Crystal	Space group	System	Theory	Remark	Specific surface energy [J m⁻²]
ordered Ca0.75Sr0.25	Pm-3m	(111) surface plane, 12.9 Å film	r2SCAN+D4	doubtful: it includes the strain energy of another functional's geometry	0.48